hydroxylated α-cristobalite SiO₂(101) (4.9 OH/nm², single silanols), etch step (*O)GeF3 + HCl(g) → *OH + GeClF3(g) (HCl breaking the last Ge-O back bond; once the site has reacted with 2 HF; Ge in place of the reacting Si atom; the site also has a dative bond to *OH), 1.63 nm² surface cell by r2SCAN+rVV10 => length of the newly formed O–H bond in the product 0.97 Å